BEEF-vdW gives a (010) slab of rhombohedral ordered AlAs₀.₅Sb₀.₅ in R-3m (slab thickness = 9.5 Å) (remark: doubtful) a density of states N(E) averaged over approximately EF ± 0.2 eV of 0.387 states/eV per atom.